At the r2SCAN+rVV10 level, a bilayer of GaSe-type Ga2SSe (Se-Ga-Ga-S from the bottom) on HfS2 with its upper layer shifted 1/6 of the cell's long diagonal from AbC CbbC stacking (bottom-up site labels, anion sites upper case, layers lattice-matched by strain, AbC AccA located at 1/3) (remark: not checked against measurements) shows an energy relative to AbC AccA stacking of 41.54 meV per unit cell, an interlayer gap Δz between the interfacial atomic planes of 3.494 Å and an electrostatic potential of the top vacuum region relative to the bottom one of -129.8 mV.

According to r2SCAN+rVV10, an antiparallel bilayer of GaSe-type AlSe on SnS2 with its upper layer shifted 5/12 of the cell's long diagonal from AbC CbbC stacking (sites lettered from the bottom, anions in capitals, strained to a common lattice, AbC AccA is at 1/3) (remark: not checked against measurements) has an energy relative to AbC AccA stacking of 8.50 meV per unit cell, an interlayer gap Δz between the interfacial atomic planes of 3.275 Å and an electrostatic potential of the top vacuum region relative to the bottom one of 87.5 mV.